Simulation summary

Within r²SCAN, BiAl2S4 (P4/nnc) is found to have a bulk modulus of 25 GPa. Within r²SCAN+rVV10, a (100)-oriented cubic ThRu3C surface (#221) is found to have a specific surface energy of 2.50 J/m^2. Within the study of a defect (r²SCAN+rVV10, against HSE06's band edges), a nickel interstitial defect (Ni_i) in monoclinic Cu2HgSiTe3S (#8) is found to have a ΔEf of the defect at midgap under optimal growth conditions for its formation of 1.77 eV and an interstitial formation energy at mid-gap (elemental reference) of 1.06 eV. Within HSE06, rhombohedral CaHf(BO3)2 (#148) is found to have a computed bandgap energy of 6.97 eV. Cu16CoMo7O32 (P1) was studied in r²SCAN, where its density equals 5.22 g cm⁻³, its ΔE vs. competing phases equals 79 meV/atom and its cohesive energy (E_coh) equals 4.82 eV/atom. tetragonal Ba4LaIn4Bi5 (#104) was studied in r²SCAN+rVV10, where its mean atomic volume equals 35.2 Å3/atom. Within r²SCAN, a (001)-oriented monoclinic ScRuGa2 surface (#11) is found to have a specific surface energy of 1.20 J/m^2. Within HSE06, trigonal K4Hf5O12 (#164) is found to have a net spin moment of 0.00 μ_B/atom. Ag2GaTe3 (Cc) was studied in HSE06, where its computed bandgap energy equals 0.00 eV. orthorhombic Ba2CdAs2 (#36) was studied in r²SCAN, where its modulus of elasticity in shear equals 22 GPa and its Young's modulus equals 56 GPa. In the lab, In2Ge2O7 (C2/m) shows a band gap of 4.43 eV. thortveitite-type indium germanate (#12) was studied in G0W0 with spin-orbit coupling, where its computed bandgap energy equals 4.49 eV. LaPr3Co8Sb8 (P4/mmm) was studied in r²SCAN, where its formation energy per atom equals -0.46 eV/atom. monoclinic RbCrUO6 (#14) was studied in r²SCAN+U, where its bulk modulus equals 40 GPa. Within r²SCAN, a (101)-oriented orthorhombic NbCoSi surface (#62) (spin polarisation off) is found to have an E_vac − EF of 4.04 eV. Within r²SCAN, rhombohedral Fe12As5 (#155) is found to have a lowest energy change on exchanging the positions of two dissimilar atoms of 0.95 eV. tetragonal Tm2InTe (#123) was studied in r²SCAN+rVV10, where its mean atomic volume equals 25.8 Å3/atom.